Simulation summary

Q: What does MACE-MPA-0 (machine-learned potential) give for tetragonal LaMnMg2 (#123)?
A: The G_VRH is 22.11 GPa, the E_Hill is 53.99 GPa, the elastic constant C11 is 46.52 GPa, the elastic constant C12 is 18.37 GPa, the elastic constant C13 is 28.91 GPa and the elastic constant C33 is 47.99 GPa.

Q: What does DFT (LDA) give for alpha-Bi2SeO5 ((100) plane strained biaxially by -1.5%) (remark: doubtful)?
A: The me* is 0.70 m_0.

Q: What does DFT-PBE give for tetragonal ZrNi4As2 (#136)?
A: The max. atomic spin moment ms is 0.000 Bohr magnetons.

Task: estimate the SevenNet-0 (machine-learned potential) result for nickeline (NiAs) (P63/mmc) (-2.4% biaxial strain in the (0001) plane, other dimensions held).
Answer: lowest zone-center optical phonon frequency (negative if imaginary) 124.9 cm-1

Task: estimate the DFT-PBE result for TiTa2NbRu4 (Cmmm).
Answer: formation energy per atom -0.39 eV/atom

Experimentally, GeTe (R3m) has an optical gap of 0.8 eV (crystalline, approximate absorption edge, probably Burstein-shifted above the true gap).
Q: What does DFT-PBEsol give for cubic germanium monotelluride?
A: The calculated band-gap energy is 0.16 eV.

Q: What does DFT-PBE give for orthorhombic CrNbS4 (#65)?
A: The DOS within ~0.2 eV of EF is 0.473 states/eV per atom and the near-EF spin polarization is 31.97 %.

In the lab, Mg2Sn (Fm-3m) shows a formation enthalpy of -76.57 kJ/mol, or -0.2645 eV/atom.
Task: estimate the DFT-PBEsol result for cubic dimagnesium stannide.
Answer: formation energy per atom -0.22 eV/atom